DFT results

Crystal & Space group & Functional & Result \\
\hline
Hf3Zr2Al & Cmmm & DFT-r2SCAN & elastic tensor component C$_{44}$ 56.3 GPa; elastic tensor component C$_{55}$ 78.7 GPa; elastic tensor component C$_{66}$ 57.4 GPa \\
tetragonal InGa$_5$Al & No. 123 & DFT-r2SCAN & elastic tensor component C$_{11}$ 75.9 GPa; elastic tensor component C$_{12}$ 34.4 GPa; elastic tensor component C$_{13}$ 46.7 GPa; elastic tensor component C$_{33}$ 69.2 GPa; elastic tensor component C$_{44}$ 7.3 GPa; elastic tensor component C$_{66}$ 8.3 GPa \\
orthorhombic ZrNb$_2$C$_2$ & No. 71 & DFT-r2SCAN & elastic tensor component C$_{11}$ 424 GPa; elastic tensor component C$_{12}$ 84.1 GPa; elastic tensor component C$_{13}$ 109 GPa; elastic tensor component C$_{22}$ 543 GPa; elastic tensor component C$_{23}$ 97.1 GPa; elastic tensor component C$_{33}$ 320 GPa \\
triclinic Gd$_5$Mo$_2$O$_{12}$ & No. 1 & r2SCAN+U & elastic tensor component C$_{44}$ 71.4 GPa; elastic tensor component C$_{55}$ 56.6 GPa; elastic tensor component C$_{66}$ 59.3 GPa; elastic tensor component C$_{14}$ -11.1 GPa; elastic tensor component C$_{15}$ 1.9 GPa; elastic tensor component C$_{16}$ -1.6 GPa \\
CuAg2 & I4/mmm & DFT-r2SCAN & elastic tensor component C$_{11}$ 147 GPa; elastic tensor component C$_{12}$ 88.8 GPa; elastic tensor component C$_{13}$ 109 GPa; elastic tensor component C$_{33}$ 129 GPa; elastic tensor component C$_{44}$ 53.5 GPa; elastic tensor component C$_{66}$ 36.7 GPa \\
orthorhombic ordered NiSe$_{0.5}$S$_{0.5}$ & No. 35 & DFT-r2SCAN & elastic tensor component C$_{44}$ 20.2 GPa; elastic tensor component C$_{55}$ 18.7 GPa; elastic tensor component C$_{66}$ 23.3 GPa \\
CoMnO3 & R-3 & r2SCAN+U & elastic tensor component C$_{15}$ -2.2 GPa \\
monoclinic TiV$_2$S$_4$ & No. 12 & DFT-r2SCAN & elastic tensor component C$_{46}$ 15.4 GPa \\
trigonal In$_2$Ga$_4$O$_9$ & No. 165 & DFT-r2SCAN & elastic tensor component C$_{11}$ 364 GPa; elastic tensor component C$_{12}$ 178 GPa; elastic tensor component C$_{13}$ 128 GPa; elastic tensor component C$_{33}$ 316 GPa; elastic tensor component C$_{44}$ 70.4 GPa; elastic tensor component C$_{14}$ 18.4 GPa \\
triclinic TiSn$_4$O$_{10}$ & No. 2 & DFT-r2SCAN & elastic tensor component C$_{44}$ 100 GPa; elastic tensor component C$_{55}$ 137 GPa; elastic tensor component C$_{66}$ 177 GPa; elastic tensor component C$_{14}$ 10.5 GPa; elastic tensor component C$_{15}$ -1.4 GPa; elastic tensor component C$_{16}$ -2.3 GPa \\
triclinic C$_{16}$H$_8$Cl$_2$Cu$_2$N$_4$O$_2$ & No. 2 & r2SCAN+rVV10 & elastic tensor component C$_{24}$ 1.9 GPa; elastic tensor component C$_{25}$ -5.4 GPa; elastic tensor component C$_{26}$ 6.4 GPa; elastic tensor component C$_{34}$ 4.7 GPa; elastic tensor component C$_{35}$ -5.2 GPa; elastic tensor component C$_{36}$ -1.8 GPa \\
monoclinic Ba$_2$SnP$_2$ & No. 14 & r2SCAN+rVV10 & elastic tensor component C$_{11}$ 68.1 GPa; elastic tensor component C$_{12}$ 27.3 GPa; elastic tensor component C$_{13}$ 16.1 GPa; elastic tensor component C$_{22}$ 64.6 GPa; elastic tensor component C$_{23}$ 20.3 GPa; elastic tensor component C$_{33}$ 92.0 GPa \\
rhombohedral palladium(IV) oxide & No. 166 & r2SCAN+rVV10 & elastic tensor component C$_{11}$ 323 GPa; elastic tensor component C$_{12}$ 97.3 GPa; elastic tensor component C$_{13}$ 35.3 GPa; elastic tensor component C$_{33}$ 57.7 GPa; elastic tensor component C$_{44}$ 17.7 GPa; elastic tensor component C$_{14}$ -3.8 GPa \\
monoclinic Fe$_3$Cr$_2$Si$_3$O$_{12}$ & No. 9 & r2SCAN+U & elastic tensor component C$_{46}$ 0.2 GPa \\
monoclinic Ca$_2$NiGa$_2$ & No. 12 & DFT-r2SCAN & elastic tensor component C$_{11}$ 62.0 GPa; elastic tensor component C$_{12}$ 41.5 GPa; elastic tensor component C$_{13}$ 30.6 GPa; elastic tensor component C$_{22}$ 73.3 GPa; elastic tensor component C$_{23}$ 54.9 GPa; elastic tensor component C$_{33}$ 89.5 GPa \\
orthorhombic Er$_2$SiO$_4$S & No. 64 & DFT-r2SCAN & elastic tensor component C$_{11}$ 257 GPa; elastic tensor component C$_{12}$ 57.3 GPa; elastic tensor component C$_{13}$ 72.1 GPa; elastic tensor component C$_{22}$ 218 GPa; elastic tensor component C$_{23}$ 91.8 GPa; elastic tensor component C$_{33}$ 283 GPa \\